Relaxed structures from a DFT study of an adlayer of dmap on Al/Cu-terminated θ-CuAl2(101)

They can include metastable forms and reference structures, such as a clean host or a free molecule. Learned potentials proposed many of the starting structures, and made any amorphous part.

A slab (48 Al, 20 C, 24 Cu, 48 H, 4 N and 4 O atoms), relaxed in rev-vdW-DF2 with the first 30 atoms held:
148
Lattice="12.0884 0 0 -3.0221 11.6434 0 0 0 27.5" pbc="T T F"
Al 3.979 2.763 6
Al 10.023 2.763 6
Al 0.957 6.644 6
Al 7.001 6.644 6
Al -2.065 10.525 6
Al 3.979 10.525 6
Cu 0 1.254 6.348
Cu 6.044 1.254 6.348
Cu 3.022 5.135 6.348
Cu 9.066 5.135 6.348
Cu 0 9.016 6.348
Cu 6.044 9.016 6.348
Al 0.957 3.626 6.696
Al 7.001 3.626 6.696
Al 3.979 7.507 6.696
Al 10.023 7.507 6.696
Al 0.957 11.388 6.696
Al 7.001 11.388 6.696
Al 2.065 1.235 7.896
Al 8.11 1.235 7.896
Al -0.957 5.116 7.896
Al 5.088 5.116 7.896
Al 2.065 8.997 7.896
Al 8.11 8.997 7.896
Cu 3.022 3.607 8.244
Cu 9.066 3.607 8.244
Cu 0 7.488 8.244
Cu 6.044 7.488 8.244
Cu 3.022 11.369 8.244
Cu 9.066 11.369 8.244
Al 5.045 2.065 8.578
Al 11.089 2.065 8.578
Al 2.028 5.97 8.599
Al 8.072 5.97 8.599
Al -0.982 9.862 8.584
Al 5.062 9.862 8.584
Al 0.948 3.536 9.668
Al 6.992 3.536 9.668
Al 3.964 7.503 9.701
Al 10.008 7.503 9.701
Al 0.975 11.333 9.732
Al 7.019 11.333 9.732
Cu 3.014 2.042 10.19
Cu 9.059 2.042 10.191
Cu -0.04 5.967 10.199
Cu 6.004 5.967 10.199
Cu 2.994 9.852 10.184
Cu 9.038 9.852 10.184
Al 4.082 4.38 10.421
Al 10.126 4.38 10.421
Al 1.068 0.493 10.525
Al 7.112 0.493 10.525
Al 0.933 8.365 10.541
Al 6.978 8.365 10.541
Al 2.038 5.965 11.542
Al 8.082 5.966 11.542
Al 5.175 1.961 11.588
Al 11.219 1.961 11.588
Al -0.984 9.797 11.67
Al 5.06 9.797 11.67
Cu 0.153 4.211 11.93
Cu 6.197 4.211 11.93
Cu 3.237 0.351 12.026
Cu 9.281 0.351 12.026
Cu 3.029 8.249 11.99
Cu 9.074 8.249 11.989
Al 2.377 3.267 12.297
Al 8.421 3.267 12.297
Al -1.393 6.449 12.292
Al 4.651 6.449 12.292
Al 1.944 10.408 12.996
Al 7.989 10.408 12.996
O -1.116 5.594 13.839
O 4.928 5.594 13.839
O 3.073 11.105 14.243
O 9.118 11.105 14.243
H 2.072 5.413 14.332
H 8.117 5.413 14.332
H -0.398 8.193 14.261
H 5.646 8.194 14.261
H 3.88 1.685 14.423
H 9.924 1.685 14.423
H 4.871 3.159 14.432
H 10.915 3.159 14.433
N 2.797 3.466 14.449
N 8.841 3.466 14.449
H 1.483 1.793 14.544
H 7.527 1.793 14.544
H -1.002 9.856 14.551
H 5.043 9.857 14.551
H 0.713 3.397 14.725
H 6.757 3.397 14.725
H 1.762 7.593 14.732
H 7.806 7.593 14.733
C 3.975 2.693 14.855
C 10.019 2.693 14.855
C -0.316 9.075 14.912
C 5.728 9.075 14.912
N 1.069 9.557 14.894
N 7.113 9.557 14.894
C 1.59 2.796 14.992
C 7.634 2.796 14.992
C 2.807 4.872 14.957
C 8.851 4.873 14.957
C 4.13 5.679 15.002
C 10.174 5.679 15.002
H 3.763 6.72 15.106
H 9.808 6.72 15.106
H 2.994 8.769 15.245
H 9.039 8.768 15.246
C 1.946 8.474 15.362
C 7.991 8.474 15.362
H 0.394 11.449 15.372
H 6.439 11.45 15.372
C 2.572 11.439 15.515
C 8.617 11.439 15.515
H 5.428 0.89 15.567
H 11.472 0.89 15.567
C 1.19 10.772 15.721
C 7.234 10.772 15.721
H -0.605 8.782 15.942
H 5.439 8.782 15.943
H 4.042 2.626 15.958
H 10.086 2.626 15.958
H 2.406 4.863 15.991
H 8.45 4.864 15.991
H 1.671 2.711 16.093
H 7.715 2.712 16.093
C -1.051 5.42 16.242
C 4.993 5.42 16.242
H -0.616 4.413 16.255
H 5.428 4.413 16.255
H -0.223 6.144 16.252
H 5.821 6.144 16.252
H 1.736 8.227 16.423
H 7.78 8.227 16.423
H -1.529 11.627 16.461
H 4.515 11.627 16.461
C -2.493 11.136 16.655
C 3.551 11.136 16.654
H -2.311 10.062 16.794
H 3.733 10.062 16.794
H 0.997 10.536 16.787
H 7.042 10.536 16.788
H 4.404 5.555 17.164
H 10.448 5.555 17.164
H -2.895 11.539 17.599
H 3.149 11.539 17.599

A slab (48 Al, 30 C, 24 Cu, 72 H, 6 N and 6 O atoms), relaxed in rev-vdW-DF2 with the first 30 atoms held:
186
Lattice="12.0884 0 0 -3.0221 11.6434 0 0 0 27.5" pbc="T T F"
Al 3.979 2.763 6
Al 10.023 2.763 6
Al 0.957 6.644 6
Al 7.001 6.644 6
Al -2.065 10.525 6
Al 3.979 10.525 6
Cu 0 1.254 6.348
Cu 6.044 1.254 6.348
Cu 3.022 5.135 6.348
Cu 9.066 5.135 6.348
Cu 0 9.016 6.348
Cu 6.044 9.016 6.348
Al 0.957 3.626 6.696
Al 7.001 3.626 6.696
Al 3.979 7.507 6.696
Al 10.023 7.507 6.696
Al 0.957 11.388 6.696
Al 7.001 11.388 6.696
Al 2.065 1.235 7.896
Al 8.11 1.235 7.896
Al -0.957 5.116 7.896
Al 5.088 5.116 7.896
Al 2.065 8.997 7.896
Al 8.11 8.997 7.896
Cu 3.022 3.607 8.244
Cu 9.066 3.607 8.244
Cu 0 7.488 8.244
Cu 6.044 7.488 8.244
Cu 3.022 11.369 8.244
Cu 9.066 11.369 8.244
Al 5.077 2.1 8.607
Al 11.079 2.075 8.607
Al 2.016 5.948 8.592
Al 8.057 5.957 8.562
Al -1.018 9.815 8.611
Al 5.058 9.847 8.606
Al 3.952 7.487 9.644
Al 0.964 11.324 9.606
Al 0.987 3.553 9.693
Al 10.01 7.454 9.665
Al 6.997 11.346 9.684
Al 6.989 3.628 9.756
Cu 2.995 2.021 10.17
Cu 8.935 2.08 10.212
Cu -0.046 5.931 10.19
Cu 5.98 5.965 10.167
Cu 2.949 9.839 10.19
Cu 8.994 9.842 10.188
Al 4.001 4.389 10.436
Al 0.952 0.485 10.524
Al 10.074 4.35 10.513
Al 0.934 8.269 10.498
Al 6.97 8.267 10.514
Al 6.842 0.532 10.555
Al 8.147 5.895 11.463
Al 11.071 1.962 11.556
Al 2.032 5.851 11.602
Al 5.007 9.712 11.601
Al -1.039 9.634 11.684
Cu 3.082 0.187 11.807
Cu 9.03 0.346 11.866
Al 4.792 2.142 11.931
Cu 0.113 4.209 11.921
Cu 2.982 8.17 11.92
Cu 9.057 8.155 11.899
Cu 6.128 4.338 12
Al 4.677 6.554 12.263
Al -1.25 6.538 12.387
Al 7.529 2.421 12.455
Al 1.758 2.475 12.456
Al 7.679 10.305 12.486
Al 1.669 10.227 12.674
O 3.475 2.701 13.215
O 5.268 5.569 13.625
H 4.536 9.639 14.015
O 7.715 2.032 14.144
H 7.891 5.921 14.08
O -1.13 6.34 14.102
H 9.706 3.765 14.232
H 7.024 7.466 14.234
O 7.936 10.549 14.201
H 1.614 6.259 14.269
H 2.811 0.339 14.419
H 11.446 1.222 14.441
O 1.879 10.279 14.416
H -1.919 11.467 14.37
N 1.355 1.907 14.466
H -0.438 3.005 14.489
C 3.571 3.044 14.614
H 9.318 8.309 14.625
H 4.323 11.322 14.583
H 3.872 4.103 14.665
C 7.203 6.492 14.72
C 1.807 0.541 14.81
C -0.057 2.05 14.865
H 5.618 2.464 14.903
C 5.884 5.775 14.905
C 4.271 10.263 14.885
H 4.481 1.118 15.044
H 1.628 3.893 15.025
H 0.878 7.718 14.965
C 1.025 6.637 15.122
C 2.151 2.936 15.179
C 9.194 3.608 15.197
H -0.192 4.847 15.167
C -0.33 5.945 15.196
H 9.333 1.435 15.264
C 4.623 2.183 15.273
C 8.56 2.229 15.268
H 8.398 4.36 15.273
H 6.054 4.767 15.335
C 7.995 9.836 15.434
C 2.874 9.902 15.372
H 3.906 6.424 15.507
H 2.822 8.805 15.52
C 9.245 8.979 15.495
H 7.102 9.185 15.513
H -1.936 9.602 15.509
H 7.712 6.672 15.676
H 5.167 7.647 15.734
H 5.029 10.081 15.66
H 1.815 0.422 15.908
C 4.943 6.57 15.85
H -0.143 2.022 15.966
H 9.905 3.795 16.015
H 1.613 6.499 16.041
H 9.927 6.287 16.236
H 6.863 1.409 16.289
H 2.164 2.714 16.262
H 7.12 11.576 16.342
H 4.61 2.314 16.365
H 9.251 8.36 16.401
C 7.704 2.065 16.545
C -1.094 6.266 16.497
H 0.22 9.233 16.459
H 2.189 11.584 16.535
C 7.922 10.864 16.596
H 8.873 11.421 16.62
C 2.627 10.596 16.74
H 7.27 3.064 16.809
H -0.818 7.287 16.843
H 1.03 4.691 17.205
H 3.245 5.076 17.162
H -0.002 10.84 17.198
H 3.611 10.761 17.204
H 10.319 2.142 17.333
N 4.983 6.242 17.275
H 4.741 4.106 17.367
C 0.405 9.831 17.375
H 2.421 7.879 17.526
C 4.233 5.055 17.643
N -0.95 5.292 17.583
H 6.918 5.345 17.587
H 6.856 7.136 17.633
N 8.356 1.46 17.703
H 6.023 8.992 17.699
N 1.802 9.942 17.743
C 6.301 6.224 17.887
N 7.653 10.397 17.947
H 5.609 10.732 17.857
C 0.419 5.084 18.027
C 9.572 2.13 18.136
H -0.157 9.372 18.204
C 6.3 9.947 18.195
C 2.374 8.712 18.259
H 9.387 3.181 18.446
H 9.255 5.772 18.383
H 0.902 6.012 18.409
H 8.736 8.569 18.375
H -2.424 10.091 18.426
H 6.498 0.871 18.52
H 3.405 8.898 18.599
C 8.679 9.649 18.637
H 4.083 5.04 18.735
C 10.306 5.706 18.703
C 7.416 1.397 18.815
H 0.427 4.338 18.837
H 10.002 1.576 18.983
H 6.191 6.188 18.983
H -1.483 6.7 19.11
H 1.781 8.367 19.121
H 7.13 2.414 19.176
H 6.157 9.8 19.279
H 10.376 4.97 19.518
H 7.872 0.854 19.657
H 8.502 9.706 19.725

A slab (48 Al, 30 C, 24 Cu, 72 H, 6 N and 6 O atoms), relaxed in rev-vdW-DF2 with the first 30 atoms held:
186
Lattice="12.0884 0 0 -3.0221 11.6434 0 0 0 27.5" pbc="T T F"
Al 3.979 2.763 6
Al 10.023 2.763 6
Al 0.957 6.644 6
Al 7.001 6.644 6
Al -2.065 10.525 6
Al 3.979 10.525 6
Cu 0 1.254 6.348
Cu 6.044 1.254 6.348
Cu 3.022 5.135 6.348
Cu 9.066 5.135 6.348
Cu 0 9.016 6.348
Cu 6.044 9.016 6.348
Al 0.957 3.626 6.696
Al 7.001 3.626 6.696
Al 3.979 7.507 6.696
Al 10.023 7.507 6.696
Al 0.957 11.388 6.696
Al 7.001 11.388 6.696
Al 2.065 1.235 7.896
Al 8.11 1.235 7.896
Al -0.957 5.116 7.896
Al 5.088 5.116 7.896
Al 2.065 8.997 7.896
Al 8.11 8.997 7.896
Cu 3.022 3.607 8.244
Cu 9.066 3.607 8.244
Cu 0 7.488 8.244
Cu 6.044 7.488 8.244
Cu 3.022 11.369 8.244
Cu 9.066 11.369 8.244
Al 5.088 2.098 8.608
Al 11.104 2.096 8.62
Al 2.009 5.944 8.564
Al 8.063 5.957 8.56
Al -1.004 9.822 8.612
Al 5.067 9.853 8.61
Al 3.944 7.476 9.628
Al 9.999 7.463 9.646
Al 0.968 11.326 9.61
Al 7.003 11.36 9.689
Al 0.992 3.572 9.788
Al 6.997 3.63 9.751
Cu 3.003 2.02 10.182
Cu 8.953 2.096 10.211
Cu -0.03 5.928 10.174
Cu 6.002 5.964 10.161
Cu 2.959 9.839 10.175
Cu 9.016 9.834 10.189
Al 4.053 4.359 10.438
Al 0.964 0.484 10.527
Al 6.846 0.544 10.544
Al 10.106 4.367 10.502
Al 0.933 8.267 10.506
Al 6.983 8.268 10.517
Al 11.106 1.992 11.543
Al 2.117 5.884 11.498
Al 8.164 5.896 11.488
Al 5.019 9.717 11.601
Al -1.035 9.626 11.732
Cu 3.083 0.175 11.816
Cu 9.016 0.361 11.865
Al 4.833 2.121 11.926
Cu 3.008 8.182 11.902
Cu 9.039 8.174 11.941
Cu 0.17 4.259 12.047
Cu 6.146 4.349 12.011
Al 4.768 6.645 12.249
Al -1.208 6.667 12.266
Al 7.538 2.44 12.425
Al 7.747 10.401 12.42
Al 1.833 2.479 12.495
Al 1.703 10.231 12.652
O 3.565 2.6 13.266
O 5.279 5.602 13.6
O -0.66 5.668 13.63
O 7.889 1.832 14.034
H 9.707 3.78 14.05
H 4.739 9.722 14.099
O 7.963 10.765 14.13
H 7.834 6.239 14.228
H 1.912 6.237 14.31
H 0.88 7.679 14.435
O 1.937 10.242 14.398
H -1.899 11.547 14.416
H 2.842 0.382 14.468
H 11.512 1.335 14.498
N 1.426 1.978 14.525
H -0.352 3.112 14.538
H 6.735 7.615 14.453
H 9.1 8.314 14.489
H 4.036 4.04 14.647
C 3.694 2.997 14.651
H 4.252 11.335 14.662
C 1.843 0.6 14.862
C 0.018 2.156 14.923
H 5.69 2.242 14.882
H 8.256 4.29 14.938
C 5.836 5.727 14.913
C -0.132 5.847 14.949
C 7.038 6.643 14.872
C 1.114 6.709 14.907
C 4.308 10.275 14.95
C 9.146 3.645 14.989
H 1.804 3.957 15.06
H 9.551 1.517 15.197
C 8.688 2.206 15.153
C 2.272 2.976 15.225
H 6.138 4.706 15.215
H 2.946 8.617 15.194
H 0.113 4.837 15.317
C 9.135 9.017 15.337
H 7.021 9.383 15.335
H -2.008 9.573 15.263
C 2.924 9.721 15.287
C 7.96 9.966 15.309
H 4.457 1.083 15.406
C 4.714 2.15 15.38
H 3.786 6.133 15.464
H 9.921 6.337 15.451
H 9.772 4 15.82
H 5.01 10.177 15.791
C 4.78 6.216 15.926
C -1.176 6.418 15.919
H 7.452 6.817 15.876
H 1.489 6.931 15.918
H 0.134 9.89 15.888
H 1.851 0.477 15.959
H -0.074 2.131 16.024
H 4.94 7.303 16.139
H -0.968 7.496 16.077
H 7.155 1.171 16.236
H 2.28 2.771 16.312
H 9.135 8.464 16.283
C 7.86 1.988 16.44
H 4.822 2.529 16.409
C 7.981 10.874 16.549
H 8.901 11.476 16.511
H 7.12 11.574 16.529
H 7.248 2.901 16.637
C 2.618 10.045 16.757
H 2.498 11.151 16.864
C 0.221 9.908 16.981
N 4.759 5.433 17.165
N -1.243 5.706 17.203
H 6.832 5.024 17.257
H 0.766 5.077 17.33
H 6.386 8.866 17.336
H 3.521 9.765 17.325
H 0.128 10.968 17.323
H 10.317 2.824 17.372
H -0.607 9.336 17.427
N 1.498 9.339 17.38
H 2.745 5.916 17.504
H 8.856 6.293 17.537
N 8.608 1.603 17.639
N 8.02 10.111 17.803
C 6.03 5.449 17.876
C 0.028 5.65 17.909
C 3.702 5.919 18.039
C 9.828 6.314 18.049
C 9.53 2.625 18.108
H 0.456 6.657 18.117
C 6.729 9.533 18.141
H 6.333 6.476 18.187
H 9.016 3.589 18.323
H 10.053 7.376 18.304
H 5.943 10.305 18.306
H 7.009 0.449 18.373
H 3.888 6.961 18.39
C 7.678 1.255 18.703
H -2.549 11.284 18.655
H 5.947 4.829 18.781
C 1.62 9.375 18.83
H -0.116 5.129 18.868
H 3.618 5.269 18.924
C 8.535 10.908 18.905
H 7.046 2.121 19.015
H 10.011 2.28 19.037
H 9.738 5.748 18.989
H 2.561 8.901 19.146
H 6.822 8.93 19.058
H 10.912 0.137 19.155
H 1.601 10.417 19.232
H 0.782 8.826 19.286
H 8.235 0.907 19.587
H 8.62 10.28 19.806

A slab (48 Al, 30 C, 24 Cu, 72 H, 6 N and 6 O atoms), relaxed in rev-vdW-DF2 with the first 30 atoms held:
186
Lattice="12.0884 0 0 -3.0221 11.6434 0 0 0 27.5" pbc="T T F"
Al 3.979 2.763 6
Al 10.023 2.763 6
Al 0.957 6.644 6
Al 7.001 6.644 6
Al -2.065 10.525 6
Al 3.979 10.525 6
Cu 0 1.254 6.348
Cu 6.044 1.254 6.348
Cu 3.022 5.135 6.348
Cu 9.066 5.135 6.348
Cu 0 9.016 6.348
Cu 6.044 9.016 6.348
Al 0.957 3.626 6.696
Al 7.001 3.626 6.696
Al 3.979 7.507 6.696
Al 10.023 7.507 6.696
Al 0.957 11.388 6.696
Al 7.001 11.388 6.696
Al 2.065 1.235 7.896
Al 8.11 1.235 7.896
Al -0.957 5.116 7.896
Al 5.088 5.116 7.896
Al 2.065 8.997 7.896
Al 8.11 8.997 7.896
Cu 3.022 3.607 8.244
Cu 9.066 3.607 8.244
Cu 0 7.488 8.244
Cu 6.044 7.488 8.244
Cu 3.022 11.369 8.244
Cu 9.066 11.369 8.244
Al 5.097 2.105 8.611
Al 11.103 2.095 8.626
Al 2.009 5.948 8.561
Al 8.069 5.964 8.56
Al -1.002 9.821 8.61
Al 5.064 9.849 8.606
Al 3.943 7.479 9.632
Al 0.973 11.324 9.6
Al 9.996 7.471 9.664
Al 7.003 11.343 9.709
Al 0.993 3.577 9.791
Al 7.011 3.633 9.757
Cu 3.001 2.014 10.158
Cu 8.957 2.072 10.223
Cu -0.039 5.934 10.176
Cu 6.007 5.972 10.165
Cu 2.961 9.838 10.177
Cu 9.015 9.832 10.188
Al 4.054 4.371 10.431
Al 0.967 0.473 10.514
Al 6.89 0.518 10.537
Al 10.101 4.359 10.505
Al 0.92 8.277 10.512
Al 6.985 8.285 10.518
Al 2.116 5.894 11.484
Al 8.173 5.915 11.482
Al 11.109 1.978 11.551
Al 5.021 9.716 11.616
Cu 3.09 0.164 11.798
Al -1.058 9.627 11.758
Cu 9.084 0.337 11.922
Al 4.825 2.124 11.883
Cu 3 8.187 11.91
Cu 0.158 4.26 12.044
Cu 6.148 4.361 12.015
Cu 9.022 8.197 11.971
Al 4.77 6.649 12.261
Al -1.208 6.702 12.279
Al 7.518 2.424 12.395
Al 1.783 2.436 12.454
Al 7.685 10.281 12.631
Al 1.679 10.209 12.681
O 3.515 2.664 13.179
O 5.288 5.643 13.639
O -0.647 5.669 13.613
O 7.91 1.765 13.974
H 9.791 3.657 14.003
H 4.508 9.542 14.108
H 7.87 6.064 14.182
H 1.94 6.093 14.27
O 7.892 10.591 14.348
H 6.968 7.573 14.403
O 1.861 10.295 14.427
H -1.842 11.429 14.396
H 2.887 0.3 14.464
H 11.528 1.193 14.509
N 1.436 1.872 14.489
H -0.361 2.974 14.509
H 0.995 7.575 14.535
C 3.657 3.01 14.569
H 3.948 4.072 14.608
H 4.345 11.241 14.637
C 1.879 0.505 14.84
H 5.719 2.47 14.777
H 8.337 4.254 14.829
C 7.155 6.578 14.841
H 9.253 8.395 14.797
C 0.03 2.031 14.905
C 9.194 3.572 14.925
C -0.104 5.754 14.932
C 5.847 5.824 14.947
C 1.183 6.559 14.922
H 4.619 1.098 14.954
C 4.24 10.192 14.958
C 8.66 2.165 15.119
H 1.741 3.847 15.071
H 9.487 1.441 15.234
C 4.746 2.164 15.185
C 2.261 2.886 15.188
H 0.102 4.715 15.236
H 6.024 4.81 15.358
C 2.817 9.895 15.412
H 9.971 6.243 15.514
H 3.838 6.431 15.466
H 2.719 8.803 15.571
C 7.945 9.917 15.603
C 9.18 9.041 15.686
H 7.043 9.282 15.706
H -1.993 9.651 15.728
H 9.803 3.912 15.777
H 7.626 6.714 15.824
H 5.069 7.656 15.81
H 4.964 9.999 15.764
H 1.872 0.392 15.939
C 4.85 6.574 15.873
H 1.598 6.657 15.937
H -0.04 2.029 16.008
C -1.112 6.292 15.957
H 6.962 1.358 16.157
H -0.895 7.36 16.166
H 4.777 2.292 16.277
H 2.313 2.648 16.267
C 7.766 2.07 16.378
H 10.126 0.054 16.453
H 7.284 3.068 16.548
H 0.312 9.02 16.489
H 9.155 8.406 16.581
H 2.032 11.555 16.552
C 7.895 10.984 16.729
H 8.857 11.524 16.729
C 2.546 10.607 16.768
H 3.107 5.008 17.042
H 10.342 2.36 17.211
H 0.868 4.867 17.227
N -1.146 5.504 17.198
H -0.094 10.611 17.181
H 3.519 10.852 17.221
H 4.606 4.057 17.304
N 4.812 6.199 17.286
C 0.407 9.655 17.396
N 8.412 1.595 17.599
C 4.067 4.99 17.577
H 8.975 6.1 17.628
H 2.571 7.902 17.596
H 6.748 5.35 17.691
H 6.627 7.139 17.779
N 1.777 9.91 17.791
C 0.138 5.375 17.871
H 6.07 9.087 17.919
H 5.569 10.812 17.915
C 9.585 2.354 18.004
C 6.088 6.202 17.976
C 9.962 6.066 18.113
N 7.623 10.578 18.099
H 9.339 3.411 18.246
H 0.57 6.352 18.185
H -0.131 9.159 18.22
C 2.451 8.736 18.32
C 6.281 10.093 18.343
H 6.564 0.987 18.42
H 10.226 7.097 18.44
H 8.684 8.763 18.595
H -2.451 10.274 18.58
C 7.449 1.578 18.691
H 3.857 4.94 18.658
H 3.461 9.013 18.661
H 0.006 4.758 18.773
C 8.648 9.853 18.815
H 10.029 1.877 18.89
H 7.106 2.606 18.961
H 9.883 5.437 19.013
H 5.915 6.131 19.063
H 1.887 8.351 19.185
H 6.104 10.03 19.43
H 7.908 1.128 19.584
H 8.478 9.955 19.9

A slab (48 Al, 30 C, 24 Cu, 72 H, 6 N and 6 O atoms), relaxed in rev-vdW-DF2 with the first 30 atoms held:
186
Lattice="12.0884 0 0 -3.0221 11.6434 0 0 0 27.5" pbc="T T F"
Al 3.979 2.763 6
Al 10.023 2.763 6
Al 0.957 6.644 6
Al 7.001 6.644 6
Al -2.065 10.525 6
Al 3.979 10.525 6
Cu 0 1.254 6.348
Cu 6.044 1.254 6.348
Cu 3.022 5.135 6.348
Cu 9.066 5.135 6.348
Cu 0 9.016 6.348
Cu 6.044 9.016 6.348
Al 0.957 3.626 6.696
Al 7.001 3.626 6.696
Al 3.979 7.507 6.696
Al 10.023 7.507 6.696
Al 0.957 11.388 6.696
Al 7.001 11.388 6.696
Al 2.065 1.235 7.896
Al 8.11 1.235 7.896
Al -0.957 5.116 7.896
Al 5.088 5.116 7.896
Al 2.065 8.997 7.896
Al 8.11 8.997 7.896
Cu 3.022 3.607 8.244
Cu 9.066 3.607 8.244
Cu 0 7.488 8.244
Cu 6.044 7.488 8.244
Cu 3.022 11.369 8.244
Cu 9.066 11.369 8.244
Al 5.072 2.09 8.601
Al 11.11 2.081 8.601
Al 2.022 5.949 8.611
Al 8.069 5.96 8.566
Al -1.03 9.817 8.598
Al 5.069 9.861 8.593
Al 3.97 7.495 9.647
Al 0.958 11.322 9.602
Al 0.982 3.557 9.705
Al 10.01 7.47 9.68
Al 6.985 11.371 9.707
Al 6.999 3.585 9.764
Cu 8.981 2.066 10.147
Cu 5.995 5.946 10.142
Cu 2.993 2.013 10.159
Cu -0.046 5.949 10.211
Cu 8.987 9.828 10.209
Cu 2.964 9.858 10.184
Al 4.014 4.37 10.444
Al 0.95 0.481 10.543
Al 10.099 4.331 10.48
Al 0.961 8.264 10.495
Al 6.979 8.262 10.514
Al 6.853 0.587 10.594
Al 8.125 5.87 11.468
Al 11.055 1.95 11.587
Al 2.061 5.851 11.615
Al -1.015 9.633 11.627
Al 5.026 9.801 11.568
Cu 3.107 0.171 11.815
Al 4.888 2.11 11.837
Cu 0.128 4.215 11.94
Cu 3.021 8.185 11.911
Cu 8.979 0.484 11.956
Cu 6.184 4.299 11.976
Cu 9.089 8.124 11.97
Al 4.707 6.54 12.213
Al 7.623 10.417 12.316
Al 1.868 2.558 12.408
Al -1.406 6.345 12.393
Al 7.573 2.424 12.738
Al 1.642 10.179 12.72
O 3.603 2.517 13.19
O 5.463 5.627 13.529
H 0.994 7.389 13.845
O 8.311 9.93 13.844
O -1.048 5.621 13.97
H 4.421 9.466 13.961
H 0.73 0.095 14.209
H 2.488 0.264 14.259
H 11.41 1.84 14.255
N 1.385 2.091 14.403
H 7.646 6.898 14.396
O 7.338 2.678 14.46
H -0.187 3.524 14.52
O 1.816 10.161 14.476
H 4.232 11.158 14.486
C 3.762 2.733 14.61
H 7.909 5.136 14.572
H -0.401 8.212 14.599
C 1.552 0.646 14.683
H 4.32 3.676 14.724
H 5.537 1.566 14.849
C 0.025 2.483 14.796
C 0.368 7.439 14.752
C 4.202 10.111 14.829
C 5.864 5.779 14.894
H 9.719 1.822 14.978
H 2.037 3.98 14.975
C 7.364 6.003 14.974
H 4.135 7.069 14.957
H 4.066 0.627 15.116
C 2.35 2.936 15.144
C -0.252 6.09 15.057
H 0.574 5.364 15.2
H 9.565 8.2 15.222
C 8.02 9.669 15.213
C 4.524 1.606 15.264
H 7.198 8.929 15.265
H 5.625 4.831 15.403
C 2.834 9.771 15.395
H 6.587 11.248 15.415
H 5.633 7.846 15.499
H 2.782 8.674 15.545
H 11.276 0.117 15.618
C 5.049 6.913 15.557
H 1.01 7.77 15.577
H 5.001 9.955 15.563
C 7.784 2.189 15.72
H 9.538 3.448 15.69
H 1.544 0.468 15.773
H 7.547 1.109 15.795
C 9.277 2.385 15.804
C 9.261 9.059 15.835
H -1.998 9.78 15.84
H -0.116 2.353 15.882
C 7.545 10.972 15.888
H 7.676 6.154 16.019
H 9.97 6.325 16.076
H 2.29 2.721 16.227
H 4.613 1.789 16.345
H 2.745 6.002 16.372
C -1.073 6.146 16.362
H 6.131 3.358 16.457
H -0.019 9.88 16.476
H 2.659 11.535 16.664
H 9.699 2.018 16.752
C 2.726 10.445 16.789
C 7.026 2.879 16.876
H 3.872 4.703 16.884
N 4.623 6.722 16.938
H 9.09 8.713 16.865
H -0.744 7.027 16.965
H 1.034 4.631 17.059
C 3.555 5.754 17.075
N -1.046 4.94 17.189
H 0.283 11.474 17.224
H 7.653 3.694 17.306
H 3.694 10.254 17.284
N 7.397 11.021 17.341
H 5.861 9.58 17.382
C 0.348 10.388 17.39
H 1.534 7.894 17.512
H -0.066 0.703 17.628
N 1.708 10.035 17.745
C 0.246 4.72 17.815
H 9.034 5.183 17.759
H 6.144 5.469 17.813
H 6.49 7.221 17.759
H 8.309 0.742 17.898
N 6.575 1.956 17.914
C 5.692 6.48 17.895
C 6.717 9.918 17.983
H 3.149 5.793 18.099
C 8.555 11.457 18.098
C 10.02 5.031 18.219
C 1.841 8.679 18.236
H 7.378 9.041 18.165
H -0.325 10.126 18.223
H -2.739 10.685 18.202
H 4.837 3.061 18.34
H 0.221 3.784 18.395
H 0.527 5.549 18.508
H 2.892 8.484 18.5
C 7.661 1.279 18.605
H 9.987 4.098 18.804
C 5.694 2.611 18.864
H 10.206 5.876 18.924
H 5.295 6.582 18.918
H 6.331 10.237 18.967
H 11.258 0.094 19.116
H 1.216 8.552 19.136
H 8.302 1.988 19.184
H 7.238 0.546 19.309
H 6.202 3.422 19.439
H 5.314 1.87 19.584

A slab (48 Al and 24 Cu atoms), relaxed in rev-vdW-DF2 with the first 30 atoms held:
72
Lattice="12.0884 0 0 -3.0221 11.6434 0 0 0 27.5" pbc="T T F"
Al 3.979 2.763 6
Al 10.023 2.763 6
Al 0.957 6.644 6
Al 7.001 6.644 6
Al -2.065 10.525 6
Al 3.979 10.525 6
Cu 0 1.254 6.348
Cu 6.044 1.254 6.348
Cu 3.022 5.135 6.348
Cu 9.066 5.135 6.348
Cu 0 9.016 6.348
Cu 6.044 9.016 6.348
Al 0.957 3.626 6.696
Al 7.001 3.626 6.696
Al 3.979 7.507 6.696
Al 10.023 7.507 6.696
Al 0.957 11.388 6.696
Al 7.001 11.388 6.696
Al 2.065 1.235 7.896
Al 8.11 1.235 7.896
Al -0.957 5.116 7.896
Al 5.088 5.116 7.896
Al 2.065 8.997 7.896
Al 8.11 8.997 7.896
Cu 3.022 3.607 8.244
Cu 9.066 3.607 8.244
Cu 0 7.488 8.244
Cu 6.044 7.488 8.244
Cu 3.022 11.369 8.244
Cu 9.066 11.369 8.244
Al 5.072 2.083 8.591
Al 11.115 2.083 8.591
Al 2.051 5.965 8.591
Al 8.094 5.964 8.591
Al -0.973 9.845 8.591
Al 5.071 9.845 8.591
Al 0.968 3.564 9.756
Al 7.012 3.565 9.758
Al 3.991 7.446 9.758
Al 10.035 7.445 9.757
Al 0.968 11.327 9.757
Al 7.012 11.327 9.757
Cu 3.011 2.042 10.148
Cu 9.055 2.043 10.149
Cu -0.01 5.922 10.148
Cu 6.032 5.923 10.148
Cu 3.01 9.804 10.148
Cu 9.054 9.803 10.148
Al 0.968 0.491 10.505
Al 7.012 0.492 10.505
Al 3.991 4.374 10.506
Al 10.033 4.375 10.506
Al 0.968 8.254 10.506
Al 7.011 8.253 10.508
Al 5.048 1.995 11.65
Al 11.092 1.994 11.648
Al -0.997 9.755 11.65
Al 5.048 9.757 11.649
Al 2.026 5.876 11.651
Al 8.069 5.874 11.652
Cu 3.045 0.423 12.032
Cu 9.09 0.424 12.032
Cu 0.023 4.304 12.031
Cu 6.07 4.305 12.035
Cu 3.048 8.186 12.033
Cu 9.09 8.184 12.032
Al 1.666 2.517 12.344
Al 7.712 2.518 12.344
Al -1.355 6.399 12.344
Al 4.694 6.4 12.345
Al 1.666 10.281 12.345
Al 7.71 10.281 12.345
